Computed values

formula  symmetry  case  functional  work function φ [eV]
InMnTi₂(110) slab  P4/mmm  8.5-Å-thick slab  GGA-PBEsol  4.49